DFT results

second intermediate in the aqueous cleavage of the Si-F bond of SiF3-F by NH3, 3 further explicit waters, etchant at 1 mol/L, associative path; at this point: adduct | ωB97M-V/SMD//B3LYP-D4 | Si-F Wiberg bond order (bond to the leaving group) 0.57 | intrinsic atomic orbital charge on the central Si 2.09 e | intrinsic atomic orbital charge on the leaving F -0.62 e | Si-O Wiberg bond order (new bond) 0.48
wurtzite BeO [P63mc], interstitial H | r2SCAN with HSE06 band edges | highest stable charge 1 e | lowest stable charge -1 e
a-In-Zn-O (cation ratio In:Zn = 1:5), O atom (bonded to 4 Zn; 2.78 Å from the defect) at an O vacancy holding one H (charge -1; as H on metal; the missing O was bonded to 1 In and 3 Zn; nearest metals Zn at 1.8 Å, Zn at 2.2 Å, In at 2.3 Å, Zn at 2.5 Å and Zn at 3.1 Å) | DFT-r2SCAN (remark: such values missed their lab check; a learned potential made the glass; it may ionize in a larger cell; metals trap two of the electrons, and in HSE06 such forms are almost never as stable as charge +1; the sign means little, as η is near 1) | quadrupole coupling C_Q of ¹⁷O 1.81 MHz | field-gradient asymmetry η 0.96
Ca-substituted Pbca Hf0.5Zr0.5O2 (antipolar orthorhombic), Ca/(all cations) = 3.12%, compensating O vacancy site fraction = 1.56%, σ = 0, single SQS configuration, Zr16Hf15CaO63 | r2SCAN+rVV10 | volume per cation site 33.48 Å³
sphalerite-structure Al0.83Sc0.17N:Gd (2.08 at.% of cations), σ = 0, single SQS configuration, Al39Sc8GdN48 | r2SCAN+rVV10 | volume per cation site 22.30 Å³
bare Co(0001) surface, tricarbonyl(trimethylenemethane)ruthenium adsorbed on a full inhibitor layer of ethanol (bound by EtOH → C2H5O* + ½ H2; 5.4 per nm²), less one molecule per cell,, in-plane cell area 1.47 nm² | transition-state theory on r2SCAN+rVV10 (remark: not checked against measurements; the reference layer relaxed to a lower form; with estimated vibrations) | log10 of the rate constant of molecular desorption in s⁻¹ (150 °C) 12.7
polar Pca2₁ phase of Hf0.5Zr0.5O2 with 12.5 cat.% Te, zero stress, single Hf14Zr14Te4O64 SQS, homogeneous polarization switching via Pbcm, O ions crossing the cation planes | r2SCAN+rVV10 (remark: not checked against measurements) | switching barrier 168.8 meV per formula unit | energy of the reversed state relative to the start, with the dopants left in place -0.4 meV per formula unit | spontaneous polarization (half the charge switched along c) 75.0 μC/cm²
TiSi2 [Fddd], interstitial C, most stable site, C next to 4 Si | DFT-r2SCAN (remark: rough, from a coarse k-mesh) | relaxation volume 3.4 Å³